DFT results

amorphous fluorinated silicon oxide (SiOF) with 7 at.% fluorine (simulation cell Si36F8O68), reaction Si-F + H2O → Si-OH + HF of one molecule with one Si-F bond, on average for 3 bonds taken as representative by PBE0-D3(BJ) on r2SCAN+rVV10 geometries (remark: the same calculation in r2SCAN+rVV10 missed its lab check on reaction energies; the glass is a bond-switching model) → reaction energy E_rxn (w.r.t. the isolated molecule and bare glass, by-product outgassed, negative if downhill) 0.28 eV
the gas-phase reaction Zr(OMe)4 + HF → ZrF(OMe)3 + MeOH by transition-state theory on CCSD(T)//PBE0-D3(BJ) (remark: not checked against measurements; the reactants first form a complex; the barrier from the reactants' complex may be much higher) → base-10 logarithm of the per-molecule reaction rate in s⁻¹ at 300 °C and p(co-reactant) = 100 Pa 6.8, base-10 logarithm of the per-molecule reaction rate in s⁻¹ at 400 °C and p(co-reactant) = 100 Pa 6.3